Calculated properties

Pb<sub>2</sub>CdSnSe<sub>4</sub> (R3m), +1.6% strain applied along the [0001] axis / MACE-MPA-0 (machine-learned potential) / volume per atom 27.9 Å³/atom